First-principles data

[r²SCAN] Mn3VS6 [R3]: elastic stiffness constant C15 = 2.0 GPa
[r2SCAN+rVV10] Y4GaSbTe2 [P2/m]: elastic stiffness constant C11 = 107 GPa, elastic stiffness constant C12 = 36.9 GPa, elastic stiffness constant C13 = 41.4 GPa, elastic stiffness constant C22 = 99.9 GPa, elastic stiffness constant C23 = 48.3 GPa, elastic stiffness constant C33 = 97.6 GPa
[r²SCAN] RbRuF6 [R-3m, No. 166]: elastic stiffness constant C11 = 39.4 GPa, elastic stiffness constant C12 = 15.3 GPa, elastic stiffness constant C13 = 6.6 GPa, elastic stiffness constant C33 = 38.0 GPa, elastic stiffness constant C44 = 4.1 GPa, elastic stiffness constant C14 = -0.8 GPa
[r²SCAN] Zr5NbFe4 [P4/mmm, No. 123]: elastic stiffness constant C11 = 223 GPa, elastic stiffness constant C12 = 67.2 GPa, elastic stiffness constant C13 = 78.2 GPa, elastic stiffness constant C33 = 197 GPa, elastic stiffness constant C44 = 38.4 GPa, elastic stiffness constant C66 = 36.6 GPa